Calculated properties

the gas-phase dissociation TiH2F2 → TiHF2 + H
functional: r²SCAN-D4//ωB97X-D3(BJ)
remark: not checked against measurements
bond dissociation energy at 0 K: 2.53 eV

gas-phase dissociation InPhCl2 → InCl2 + Ph
functional: r²SCAN-D4//ωB97X-D3(BJ)
remark: not checked against measurements
bond dissociation energy at 0 K: 2.80 eV